Measurements on Si (Fd-3m) find a defect level below the conduction band of 0.13 eV (for B, interstitial B, single donor (0/+), negative-U) and a defect level below the conduction band of 0.13 eV (for B, interstitial, donor, (0/+), negative U). r2SCAN meta-GGA predicts that the boron interstitial in diamond cubic Si (spin-polarized, total moment 0 μB at charge state +1 and 1 μB at charge state 0) (remark: one charge is never the lowest (negative U); this method missed its lab check) has an E(0/+) - E<sub>VBM</sub> of 0.70 eV and an E<sub>CBM</sub> - E(0/+) of 0.08 eV. HSE06 hybrid DFT predicts that one N atom replacing one O atom in a-InGaZnO<sub>4</sub> at a reduced density of 5.53 g/cm³ (parent site O, CN = 4: Zn (1.98 Å), In (2.15, 2.40, 2.40 Å)) (remark: a learned potential made the glass; not checked against measurements, and a related check on crystals missed; one site in one model) has an E(−/+) - E<sub>VBM</sub> of 2.21 eV. HSEsol gives gallium-site chromium in wurtzite GaN (space group P6<sub>3</sub>mc, #186) (ground-state configuration in each charge state) (remark: not checked against measurements) an E(−/0) - E<sub>VBM</sub> of 3.08 eV, a pressure derivative of the (0/-1) level position above the valence-band maximum of 18 meV/GPa and a linear pressure coefficient of E<sub>CBM</sub> − ε(0/-1) of 19 meV/GPa. DD-r2SCAN predicts that Mg on Hf's site next to interstitial H in HfZrO4 (space group Pc) (an ordered alloy, in its lowest form at each charge) (remark: the pair may not be bound; not checked against measurements) has an E(3−/−) - E<sub>VBM</sub> of 4.83 eV, a pressure derivative of the (-1/-3) level position above the valence-band maximum of 14 meV/GPa and a linear pressure coefficient of E<sub>CBM</sub> − ε(-1/-3) of -1 meV/GPa.